GaN(0001) with 75% OH and 25% H2O on the top-layer Ga sites, surface O atom (bonded to H and Ga; accepting an H bond from N, donating an H bond to O; level with the adsorbate-free surface's top heavy atom) beside reacted SiMe3(NMe2) (turned into C5H16NSi (with H from the slab, with no bond to the surface)), surface concentration Γ = 0.95 nm⁻² by PBEsol ΔSCF on r2SCAN+rVV10 geometries (remark: its lab check passed, but had no case like this; the slab has an unscreened polarization field; the surface is metastable, as it has a lower form; the slab's own field lowers the top's lines by roughly 0.2 eV against the substrate's; other products may be lower) => O 1s core ionization energy (relative to the vacuum level of the surface with no adsorbate, calibrated using one experimental peak) 535.94 eV
amorphous Al2O3 sandwiched between two Pt(111) electrodes, O atom (bonded to 2 Al at 1.74 to 1.75 Å and 1 Pt at 2.07 Å; 1.9 Å into the amorphous Al2O3 from the electrode's outer plane) in a stack by PBEsol ΔSCF on r2SCAN geometries (remark: atoms' shifts narrowly missed their lab check; one small model of the interface; the oxide's binding energies are probably too high) => O 1s core-electron binding energy (CEBE) from the Fermi level, with one-line calibration to experiment 529.78 eV
OH-terminated amorphous Al2O3 (7.2 OH nm⁻²), O atom (bonded to C and Si; accepting an H bond from O) of intact adsorbed SiPh(OMe)3, surface concentration Γ = 0.45 nm⁻² by HSE06 ΔSCF on r2SCAN+rVV10 geometries (remark: its lab check passed, but had no case like this; one small patch, and a learned potential made the glass; the surface is metastable, as it has a lower form) => O 1s core ionization energy (relative to the vacuum level of the surface with no adsorbate, calibrated using one experimental peak) 538.21 eV, O 1s core-level shift with respect to the substrate line 2.22 eV
hydroxylated anatase TiO2(001), with 4.7 terminal OH per nm², surface O atom (bonded to Ti, and to Si of the adsorbate; accepting an H bond from O; 0.1 Å above the adsorbate-free surface's top heavy atom) beside the adsorbed product of the step O-H* + SiH2(NEt2)2 → O-SiH2(NEt2)* + HNEt2, coverage 0.78 per nm² by r2SCAN ΔSCF on r2SCAN+rVV10 geometries (remark: its lab check passed, but had no case like this; the real surface's full reconstruction is left out; the product may have lower forms) => O 1s core ionization energy (relative to the vacuum level of the surface with no adsorbate, calibrated using one experimental peak) 536.28 eV, O 1s core-level shift with respect to the substrate line 0.63 eV, initial-state part of BE(O 1s) − BE(substrate O 1s) -0.18 eV, final-state component of the O 1s CLS (referenced to the substrate line) 0.81 eV
amorphous SiO2 with 4.1 OH per nm², surface O atom (bonded to Si, and to Sb of the adsorbate; accepting an H bond from O; 0.7 Å below the adsorbate-free surface's top heavy atom; one of 2 alike) beside the adsorbed product of the step O-H* + O-Sb(NMe2)2* → (O)2Sb(NMe2)* + HNMe2 (earlier: Sb(NMe2)3 binds at O-H and loses NMe2 as HNMe2), coverage 0.69 per nm² by HSE06 ΔSCF on r2SCAN+rVV10 geometries (remark: its lab check passed, but had no case like this; one small patch, and a learned potential made the glass; the surface is metastable, as it has a lower form; the product may have lower forms; less sure, as electrons probably drifted into a level that the hole pulls down) => O 1s core ionization energy (relative to the vacuum level of the surface with no adsorbate, calibrated using one experimental peak) 536.87 eV, O 1s core-level shift with respect to the substrate line -1.30 eV
hydroxylated (001) face of monoclinic-phase HfO2 bearing 7.6 bridging OH groups per square nanometer, surface O atom (bonded to H and 2 Hf; donating an H bond to O; 0.3 Å below the adsorbate-free surface's top heavy atom) beside the adsorbed product of the step O-H* + O-HfCl3* → (O)2HfCl2* + HCl (earlier: HfCl4 binds at O-H and loses Cl as HCl), surface concentration Γ = 0.95 nm⁻² by HSE06 ΔSCF on r2SCAN+rVV10 geometries (remark: its lab check passed, but had no case like this; the product may have lower forms) => O 1s core ionization energy (relative to the vacuum level of the surface with no adsorbate, calibrated using one experimental peak) 536.23 eV, O 1s core-level shift with respect to the substrate line 0.92 eV
hydroxylated wurtzite ZnO(0001), with 5.6 bridging OH per nm², surface O atom (bonded to H and 2 Zn; accepting an H bond from O; 0.1 Å above the adsorbate-free surface's top heavy atom; one of 2 alike) beside intact adsorbed HfCp(NMe2)3, coverage 0.92 per nm² by PBEsol ΔSCF on r2SCAN+rVV10 geometries (remark: its lab check passed, but had no case like this; the slab has an unscreened polarization field; partly dissociated, with a bond stretched by over 18%; the slab's own field lowers the top's lines by roughly 0.2 eV against the substrate's; a bond of the surface opens; less sure, as electrons probably drifted into a level that the hole pulls down) => O 1s core ionization energy (relative to the vacuum level of the surface with no adsorbate, calibrated using one experimental peak) 534.53 eV, O 1s core-level shift with respect to the substrate line 1.00 eV
OH-terminated amorphous Ta2O5 (4.7 OH nm⁻²), surface O atom (bonded to 2 Ta; 1.9 Å below the adsorbate-free surface's top heavy atom) beside the adsorbed product of the step O-H* + O-Ta(NMe2)4* → (O)2Ta(NMe2)3* + HNMe2 (earlier: Ta(NMe2)5 binds at O-H and loses NMe2 as HNMe2), surface concentration Γ = 0.79 nm⁻² by r2SCAN ΔSCF on r2SCAN+rVV10 geometries (remark: its lab check passed, but had no case like this; one small patch, and a learned potential made the glass; the surface is metastable, as it has a lower form; the product may have lower forms) => O 1s core ionization energy (relative to the vacuum level of the surface with no adsorbate, calibrated using one experimental peak) 535.02 eV, O 1s core-level shift with respect to the substrate line -0.21 eV, initial-state part of BE(O 1s) − BE(substrate O 1s) -0.22 eV, final-state component of the O 1s CLS (referenced to the substrate line) 0.01 eV
pristine β-Ga2O3(010), surface O atom (bonded to 2 Ga, and to B of the adsorbate; 0.2 Å above the adsorbate-free surface's top heavy atom) beside reacted BCl3 (split into BCl2 (on Ga and O) and Cl (on Ga)), surface concentration Γ = 0.73 nm⁻² by PBEsol ΔSCF on r2SCAN+rVV10 geometries (remark: its lab check passed, but had no case like this; the surface is metastable, as it has a lower form; other products may be lower) => O 1s core ionization energy (relative to the vacuum level of the surface with no adsorbate, calibrated using one experimental peak) 538.28 eV, O 1s core-level shift with respect to the substrate line 1.86 eV
pristine hexagonal La2O3(0001), surface O atom (bonded to O and 3 La; 1.4 Å below the adsorbate-free surface's top heavy atom) beside reacted ClF3 (split into ClF (on La) and 2 × F (on La)), surface concentration Γ = 0.83 nm⁻² by PBEsol ΔSCF on r2SCAN+rVV10 geometries (remark: its lab check passed, but had no case like this; other products may be lower; a little less sure, as it converged slowly) => O 1s core ionization energy (relative to the vacuum level of the surface with no adsorbate, calibrated using one experimental peak) 536.36 eV
dimerized Si(100) (2×1) fully covered by OH/H pairs, one per dimer, with the OH groups in line along one side of the row, O atom (in a molecule with no bond to the surface; bonded to C and Si; accepting 2 H bonds from O) of intact adsorbed SiMe3(OMe), surface concentration Γ = 0.85 nm⁻² by PBEsol ΔSCF on r2SCAN+rVV10 geometries (remark: its lab check passed, but had no case like this; the surface is metastable, as it has a lower form) => O 1s core ionization energy (relative to the vacuum level of the surface with no adsorbate, calibrated using one experimental peak) 537.79 eV
amorphous InGaZnO4 with 6.9 OH per nm², surface O atom (bonded to Zn and Ga, and to Ga of the adsorbate; 0.5 Å below the adsorbate-free surface's top heavy atom) beside intact adsorbed Ga(NMe2)3, coverage 0.86 per nm² by PBEsol ΔSCF on r2SCAN+rVV10 geometries (remark: its lab check passed, but had no case like this; one small patch, and a learned potential made the glass; the surface is metastable, as it has a lower form; a bond of the surface opens) => O 1s core ionization energy (relative to the vacuum level of the surface with no adsorbate, calibrated using one experimental peak) 535.21 eV, O 1s core-level shift with respect to the substrate line 0.57 eV
bare (110)-oriented molybdenum surface, O atom (bonded to H and Si, and to Mo of the surface) of intact adsorbed SiMe3(OH), surface concentration Γ = 0.89 nm⁻² by PBEsol ΔSCF on r2SCAN+rVV10 geometries (remark: its lab check passed, but had no case like this) => EB(O 1s) (EF = 0, calibrated to one experimental line) 532.74 eV
bare Ge(100) in the p(2×2) buckled-dimer reconstruction, O atom (bonded to Mo) of intact adsorbed MoOCl4, surface concentration Γ = 0.78 nm⁻² by r2SCAN ΔSCF on r2SCAN+rVV10 geometries (remark: its lab check passed, but had no case like this; at best metastable, as a reacted form is lower; less sure, as electrons probably drifted into a level that the hole pulls down) => O 1s core ionization energy (relative to the vacuum level of the surface with no adsorbate, calibrated using one experimental peak) 536.57 eV
metal-insulator-metal stack (monoclinic HfO2(001), Ti3AlC(001) electrodes), O atom (bonded to 4 Hf at 2.11 to 2.37 Å; 3.7 Å from the defect's centre; 4.3 Å into the monoclinic HfO2(001) from the electrode's outer plane) at H on O's site (1.6 Å into the monoclinic HfO2(001) from the electrode's outer plane) in a stack by r2SCAN ΔSCF (remark: atoms' shifts narrowly missed their lab check; one small model of the interface; the stack's own moments are left out; the oxide's binding energies are probably too high) => O 1s core-electron binding energy (CEBE) from the Fermi level, with one-line calibration to experiment 531.69 eV
F- and NH-terminated amorphous Si3N4 (4.3 and 4.3 per nm², respectively), O atom (bonded to 2 Si of the surface) of adsorbed atomic O, surface concentration Γ = 0.86 nm⁻² by HSE06 ΔSCF on r2SCAN+rVV10 geometries (remark: its lab check passed, but had no case like this; one small patch, and a learned potential made the glass; the surface is metastable, as it has a lower form; a bond of the surface opens) => O 1s core ionization energy (relative to the vacuum level of the surface with no adsorbate, calibrated using one experimental peak) 537.25 eV